[DFT (r2SCAN)] orthorhombic Mg5ZrRh6 (Cmmm): imaginary dielectric function ε_2 (interband only) at 0.5 eV = 64, imaginary dielectric function ε_2 (interband only) at 0.75 eV = 41, imaginary dielectric function ε_2 (interband only) at 1 eV = 23, imaginary dielectric function ε_2 (interband only) at 1.25 eV = 15, imaginary dielectric function ε_2 (interband only) at 1.5 eV = 16, imaginary dielectric function ε_2 (interband only) at 2 eV = 17